First-principles data

Compound & Symmetry & Functional & Result \\
\hline
CrVAsO6 & P42nm & r²SCAN+U & average QTAIM atomic volume of Cr 7.5 Å³; average QTAIM atomic volume of V 6.8 Å³; average QTAIM atomic volume of As 5.9 Å³; average QTAIM atomic volume of O 11.0 Å³ \\
Sr₂LaV₃O₉ & C2/m & r²SCAN+U & electron DOS mass mde 3.4 m_0; Nc at 300 K 1.6e+20 per cm³; gap to the next-higher conduction band in the same spin channel 0.01 eV; hole mass 2.1 m_0; hole density-of-states effective mass 9.6 m_0; effective density of states at the valence band edge at 300 K 7.4e+20 per cm³ \\
MgPd4Pt4 & I4/mmm & r2SCAN & optical absorption per unit volume of a small spherical particle in water between 400 and 700 nm 15 μm²/μm³; optical absorption per unit volume of a small spherical particle in water between 700 and 1350 nm 2.4 μm²/μm³ \\
Tutton salt Rb₂Mn(SO₄)₂·6H₂O & - & r²SCAN+U & on-site magnetic moment m_Mn 4.27 μ_B \\
quadruple perovskite PrCu₃Mn₄O₁₂ & - & r²SCAN+U & 450 nm reflectance 29 %; 550 nm reflectance 22 %; 633 nm reflectance 21 %; 650 nm reflectance 22 % \\
K₂Bi₂O₅ & P1 & r2SCAN & formation energy -1.34 eV per atom \\
SrIrGa₃ & I4mm & r2SCAN & plasma frequency ωp 5.30 eV; √⟨v_F²⟩ 6.78 ×10⁵ m/s; electrical resistivity times electron MFP 12.6 ×10⁻¹⁶ Ω m²; ωp,min 4.39 eV; Drude plasma energy (maximum over directions) 5.70 eV; ρ × λ (best axis) 10.8 ×10⁻¹⁶ Ω m² \\
CaPdGa4 & Pmma & r2SCAN & optical absorption per unit volume of a small spherical particle in water between 400 and 700 nm 10 μm²/μm³; optical absorption per unit volume of a small spherical particle in water between 700 and 1350 nm 3.0 μm²/μm³ \\
FeRu₆Al₅ & Immm & r2SCAN & resistivity × MFP, worst axis 18.4 ×10⁻¹⁶ Ω m² \\
LaY₃Mo₄O₁₄ & P-1 & r²SCAN+U & energy above hull (E_hull) 2 meV per atom; mass density 6.02 g/cm^3 \\
Ir₅AuZn₆ & Immm & r2SCAN & Ir 5d PDOS at EF (states/eV/Ir atom) 0.55; Au 5d PDOS at EF (states/eV/Au atom) 0.11; Zn 3d PDOS at EF (states/eV/Zn atom) 0.020 \\
LiTl₂CrCl₆ & P-3m1 & r²SCAN+U+rVV10 & me* (∥ ab) 2.4 m_0 \\
Sr3P3N7 & P2/c & GW (G0W0 from r²SCAN) & calculated minimum direct band gap 5.32 eV; quasiparticle renormalization factor Z at the VBM 0.79; spectral weight of the quasiparticle peak at the CBM 0.84; calculated Eg (with SOC) 5.15 eV; calculated minimum direct band gap with spin-orbit coupling 5.32 eV \\
LaBi₂O₄Se & P4/mmm & r2SCAN & magnitude of the Bi quadrupole coupling constant 191 MHz; max. NQR freq. (Bi) 31.9 MHz; principal EFG component Vzz at the O site 7.82 ×10²¹ V/m²; (Vxx − Vyy)/Vzz at the O site 0.97; magnitude of the O quadrupole coupling constant 4.84 MHz; max. NQR freq. (O) 1.29 MHz \\
Li₄GaOsO₆ & C2 & r2SCAN & principal EFG component Vzz at the Ga site 0.80 ×10²¹ V/m²; (Vxx − Vyy)/Vzz at the Ga site 0.33; magnitude of the Ga quadrupole coupling constant 3.31 MHz; max. NQR freq. (Ga) 1.68 MHz \\
Hf₃NiAl₃Ge₂ & P-62m & r2SCAN & CIELAB lightness L* 77; CIE 1976 a* coordinate 1; CIELAB b* 4; chroma in the CIE L*a*b* colour space 4 \\
HfTa3Co2 & Fmm2 & r2SCAN & interband ε2 at 3 eV 19; interband ε2 at 5 eV 10 \\
Y₄ScZn₅ & P4/mmm & r2SCAN & stiffness coefficient c11 102 GPa; stiffness coefficient c12 50.7 GPa; stiffness coefficient c13 50.8 GPa; stiffness coefficient c33 108 GPa; stiffness coefficient c44 52.4 GPa; stiffness coefficient c66 53.5 GPa \\
BiNb6S8 & P-3 & r2SCAN & S 3p orbital occupancy per atom 4.5; occupied S 3p band center relative to the Fermi level -4.72 eV \\
Li4Tb3SbS8 & R-3m & r2SCAN & nearest-neighbour Li–S distance 2.74 Å; nearest-neighbour Sb–S distance 2.74 Å; nearest-neighbour Tb–S distance 2.74 Å \\
NiSbO2 & C2221 & r²SCAN+U & formation energy -0.97 eV per atom \\
La₄GeCBi & Cmcm & r2SCAN & La 5d orbital occupancy per atom 1.9; La 4f orbital occupancy per atom 0.2; occupied La 4f band center relative to the Fermi level -1.67 eV; Ge 4s orbital occupancy per atom 1.5; occupied Ge 4s band center relative to the Fermi level -7.82 eV; Ge 4p orbital occupancy per atom 3.2 \\
Y₃Ni₈Rh & R-3m & r2SCAN & shear elastic modulus 57.8 GPa; elastic modulus 153 GPa; lateral contraction ratio ν 0.33; mass density 8.02 g/cm^3; incompressibility K 147 GPa; universal anisotropy index A^U 0.29 \\
K₂NdHoTe₄ & P2/m & r²SCAN+rVV10 & electron effective mass 0.51 m_0 \\
LiBaNiF₆ & Cc & r²SCAN+U & energy above hull (E_hull) 47 meV per atom; mass density 4.08 g/cm^3 \\
SrLa₄In₅ & P4/mmm & r2SCAN & principal EFG component Vzz at the Sr site -1.02 ×10²¹ V/m²; (Vxx − Vyy)/Vzz at the Sr site 0.00; magnitude of the Sr quadrupole coupling constant 7.49 MHz; max. NQR freq. (Sr) 1.25 MHz \\
C6H10Cl4N2Pt & P21/c & HSE06 & calculated minimum direct band gap 3.52 eV; calculated Eg (with SOC) 3.51 eV; calculated minimum direct band gap with spin-orbit coupling 3.53 eV \\
Au5Si2Te7 & C2 & r²SCAN+rVV10 & Au 5d PDOS at EF (states/eV/Au atom) 0.20; Si 3p PDOS at EF (states/eV/Si atom) 0.056; Te 5s PDOS at EF (states/eV/Te atom) 0.006; Te 5p PDOS at EF (states/eV/Te atom) 0.43 \\
TiCuP₂ & P4/nmm & r2SCAN & Ti 3d PDOS at EF (states/eV/Ti atom) 0.90; Cu 3d PDOS at EF (states/eV/Cu atom) 0.067; P 3p PDOS at EF (states/eV/P atom) 0.12 \\
Y₃Ir₂Zn₉ & Immm & r2SCAN & formation energy -0.47 eV per atom \\
CrO3 & Pnma & r²SCAN+rVV10 & bulk modulus B 19 GPa \\
RuAu₂Zn₅ & I4/mmm & r2SCAN & Ru 4d PDOS at EF (states/eV/Ru atom) 0.92; Au 5d PDOS at EF (states/eV/Au atom) 0.070; Zn 3d PDOS at EF (states/eV/Zn atom) 0.008 \\